{"compound": "4-cation-layer unsupported (100) slab of anatase TiO₂ (space group I41/amd)", "system": "unpassivated", "method": "r2SCAN on r2SCAN+rVV10 geometries", "remark": "not checked against measurements; these methods wrongly put other TiO2 phases below rutile", "energy relative to bulk rutile (P42/mnm) [meV per cation]": 365.1, "ΔE_bulk of the parent crystal vs. rutile (P42/mnm) [meV per cation]": -42.5}